Simulation summary

Mg4Ag4Bi3Sb (space group I4mm) was studied in GGA-PBEsol, where its energy of formation equals -0.16 eV/atom.
Within r²SCAN, BaIrIn4 (space group Pmma) is found to have an energy of formation of -0.48 eV/atom.
Within MACE-MPA-0 (machine-learned potential), YNiAu (space group P21/c) is found to have an energy of formation of -0.61 eV/atom.
Sr2Pd2Si3Ge3 (space group C2) was studied in DFT-LDA (remark: doubtful: it includes the strain energy of another functional's geometry), where its energy of formation equals -0.62 eV/atom.
CdZn2STeSe (space group I212121) was studied in GGA-PBEsol, where its energy of formation equals -0.42 eV/atom.
Within r²SCAN, TiRhPtZn (space group I-4m2) is found to have an energy of formation of -0.89 eV/atom.
Within r²SCAN+rVV10+SOC, YPd2Au8 (space group C2/m) (remark: doubtful: it includes the strain energy of another functional's geometry) is found to have an energy of formation of -0.32 eV/atom.
RbMgSbBr6 (space group P312) was studied in HSE, where its energy of formation equals -1.33 eV/atom.
SrCaWO5 (space group P1) was studied in WC (remark: doubtful: it includes the strain energy of another functional's geometry), where its energy of formation equals -2.74 eV/atom.
Li10ZnAgCu2 (space group C2) was studied in GGA-PBEsol, where its energy of formation equals -0.03 eV/atom.
Within r²SCAN, bismuth pyrotitanate (Bi2Ti2O7) (space group C2/m) is found to have an energy of formation of -2.39 eV/atom.
In4GaAsSb4 (space group Imm2) was studied in r²SCAN, where its energy of formation equals -0.25 eV/atom.
Within DFT-LDA, AlB2-type YB2 (space group P6/mmm) (remark: doubtful: it includes the strain energy of another functional's geometry) is found to have an energy of formation of -0.63 eV/atom.
Within N12, Sn2SSe2Te (space group Imm2) (remark: doubtful: it includes the strain energy of another functional's geometry) is found to have an energy of formation of -0.26 eV/atom.
Within r²SCAN-L, iron trialuminide (FeAl3) (space group P42/mnm) (remark: doubtful: it includes the strain energy of another functional's geometry) is found to have an energy of formation of -0.30 eV/atom. When FeAl3 (C2/m) is measured, the formation enthalpy is -105 kJ/mol (298 K).
Nb4Ru (space group R-3m) was studied in r²SCAN, where its energy of formation equals -0.21 eV/atom.
Within r²SCAN+rVV10, V2ZnN (space group P63/mmc) is found to have an energy of formation of -0.78 eV/atom.
Within DFT-LDA, AuAlTe2 (space group I-42d) is found to have an energy of formation of -0.13 eV/atom.
Within r²SCAN, Ti2PdNi2 (space group P4/mbm) is found to have an energy of formation of -0.51 eV/atom.
Within GGA-PBEsol, IrCo2Ag (space group R-3m) is found to have an energy of formation of 0.18 eV/atom.
Within r²SCAN, Hf3Ta3Zr2V (space group R3) is found to have an energy of formation of 0.12 eV/atom.
Within GGA-PBEsol, HfTi2Fe3Ir3Ga3 (space group Imm2) is found to have an energy of formation of -0.63 eV/atom.
Within rSCAN, ZnAl4As4Se (space group R3m) (remark: doubtful: it includes the strain energy of another functional's geometry) is found to have an energy of formation of -0.68 eV/atom.
Within SOGGA11, Ba6S5 (space group C2/m) is found to have an energy of formation of -1.73 eV/atom.
La2Pd2Si3Ge (space group Amm2) was studied in PET-OMat-S (machine-learned potential), where its energy of formation equals -0.88 eV/atom.
Zr4GeSi (space group P4/mcc) was studied in r²SCAN+SOC (remark: doubtful: it includes the strain energy of another functional's geometry), where its energy of formation equals -0.83 eV/atom.
Al3B2As5 (space group Imm2) was studied in GAM, where its energy of formation equals 0.31 eV/atom.
YScO3 (space group R-3) was studied in r²SCAN, where its energy of formation equals -3.82 eV/atom.
La2GaSi3 (space group Fmmm) was studied in PET-OMat-S (machine-learned potential), where its energy of formation equals -0.67 eV/atom.
Ti6MoWFe4 (space group I4/mmm) was studied in GGA-PBEsol, where its energy of formation equals -0.29 eV/atom.
Rh4PtAl5 (space group P4/mmm) was studied in BEEF-vdW (remark: doubtful: it includes the strain energy of another functional's geometry), where its energy of formation equals -1.03 eV/atom.
Within GGA-PBEsol, MgCd4Te5 (space group R3m) is found to have an energy of formation of -0.47 eV/atom.